DFT results

We ran RPBE on Al_W at the (114)[1-10] symmetric tilt grain boundary in C11b WSi2 (one segregated atom for every 0.82 nm² of boundary) (remark: not checked against measurements) and found that its segregation energy at the most stable site, relative to a substitutional site in bulk WSi2 (negative = favorable segregation) is -1.80 eV.